At the DFT-PBE level, rock-salt NbC shows a density of electronic states g(E) within roughly 0.2 eV on either side of the Fermi level of 0.362 states/eV per atom and a mean magnitude of the group velocity on the Fermi surface of 8.192 10⁵ m/s.
At the r2SCAN+rVV10 level, InGaSe2 in P63mc (remark: without LO-TO splitting) shows a top zone-centre optical mode of 270 1/cm.
At the DFT-PBE level, ordered Zr0.25Ti0.75O2 in Cm shows a d_min(O–first shell) of 1.754 Å and a longest O bond length in the first coordination shell of 2.220 Å.
According to MACE-MPA-0 (machine-learned potential), Pb2SiC in Cm has an enthalpy of formation of 0.6 eV per atom.
At the DFT-PBE level, Hf2ZrTaO8 in Pmm2 (+0.5% biaxial strain in the (001) plane) shows a V/N of 11 Å3/atom.
According to DFT (LDA), a two-dimensional crystal of ZrSnSe4 (remark: doubtful: it includes the strain energy of another functional's geometry) has an enthalpy of formation of -0.7 eV per atom.
According to DFT-PBEsol, GeCS4 in I-4 has a density ρ of 3.094 g/cm^3, an avg. NN distance r_NN of 1.898 Å, a lattice parameter along the a axis of 5.314 Å, a c lattice constant of 8.092 Å and an average distance from the C site to its 4 nearest neighbors of 1.825 Å.
According to rigid-ion Morse (force field), MgZn2O3 in Cm (Cm order with 44% unlike pairs) has a V/N of 12 Å3/atom.
According to DFT-r2SCAN, Au2Bi in P63/mmc (at 0.5 GPa) has a density of electronic states g(E) within roughly 0.2 eV on either side of the Fermi level of 0.348 states/eV per atom.
According to DFT-PBE, TiSiO4 in C2221 has an enthalpy of formation of -2.9 eV per atom.
At the DFT-r2SCAN level, GaIn2BN4 in Pm shows a harmonic average of the effective mass of holes over crystal directions of 0.330 m_0.
According to DFT-r2SCAN, NbMoN2 in P-3m1 (at 15 GPa) has a V/N of 10 Å3/atom.
At the DFT-PBE level, Co3NiAl4 in R3 shows a density ρ of 5.849 g/cm^3, an avg. NN distance r_NN of 2.394 Å, a lattice parameter along the a axis of 6.516 Å, a c lattice constant of 7.956 Å and an average distance from the Al site to its 13 nearest neighbors of 2.643 Å.
At the DFT-PBEsol level, Pb3CdTe4 in R-3m (remark: doubtful) shows an average electronic part of the relative permittivity of 28.95 and an isotropically averaged refractive index n(λ → ∞) of 5.380.
According to DFT-r2SCAN, HgV2P4O14 in P-1 (-3% biaxial strain in the (010) plane, other dimensions held) has a magnetic moment of 0.2 μ_B/atom.
According to revPBE, 4H-Ag in P63/mmc has a density of electronic states g(E) within roughly 0.2 eV on either side of the Fermi level of 0.270 states/eV per atom and a mean magnitude of the group velocity on the Fermi surface of 13.70 10⁵ m/s.